Calculated properties

DFT (PBEsol) run on Ti4Cu5Ni in P4/mmm (remark: doubtful) finished: mean density of states in a window of roughly ±0.2 eV centred on E_F = 0.990 states/eV per atom, largest on-site spin moment = 0.514 Bohr magnetons